Compound	Space group	Method	Mean atomic volume [Å^3/atom]
Sr3Ca2V3O13	P-1	r2SCAN+U	14.5